DFT results

## perovskite NaZnF3
HSE06@PBE results
theoretical Eg^dir: 6.312 eV

## NbVO5 (0 1 0) (Cm), t_film = 5.6 Å
PBE results
mean distance to the closest neighbouring atom: 1.733 Å
height difference between the highest and lowest nuclei in the film: 5.505 Å
minimum atomic pair distance r_min: 1.587 Å

## beta-Mg2Si (1 1 0), t_film = 4.5 Å
r2SCAN+D3(BJ) results
E_vac − E_CBM: 3.03 eV

## K2Li8TaNbO10 (P1)
MACE-MPA-0 (machine-learned potential) results
polycrystalline shear wave velocity: 3.245 km/s
elastic Debye temperature θD: 475.0 K